{"formula": "SnTl4Se3", "sg": "I4/mcm", "xc": "GGA-PBE", "formation energy [eV atom⁻¹]": -0.3}
{"formula": "PtMgLi2Si", "sg": "R3m", "xc": "r²SCAN", "formation energy [eV atom⁻¹]": -0.5}